B2H6 on bare C54-phase TiSi2(001), undissociated, 0.64 molecules/nm² by RPBE (remark: the thin slab distorts; the surface is metastable, as it has a lower form; at best metastable, as a reacted form is lower in r2SCAN+rVV10) → shortest interfacial B-Ti bond, adsorbate B to substrate Ti 2.46 Å